compound & symmetry & theory & theoretical bandgap [eV] \\
\hline
tetragonal lanthanum oxychloride & #129 & HSE06 & 5.70 \\
RbTlH2S2 & Pm & HSE06 & 2.14 \\
IrSbTe & #198 & DD-r²SCANH with spin-orbit coupling & 1.13 \\
Na2Ge2Se5 & #63 & HSE06 & 2.61 \\
TaSiSb & P4/nmm & r2SCAN & 0.00 \\
BiZnCaSrAs & #46 & HSE06 & 0.66 \\
Ti2MgCaO6 & #105 & DD-r²SCANH & 4.69 \\
Na11Li(PO4)4 & P-421c & r2SCAN & 5.19 \\
BaCsF3 & #161 & r2SCAN & 6.47 \\
AlAsO4 & P3121 & r²SCAN+D4 & 5.07 \\
CuSrSbOSe2 & #11 & HSE06 & 1.90 \\
YTlCs2Cl6 & #225 & r²SCAN+rVV10 & 4.39 \\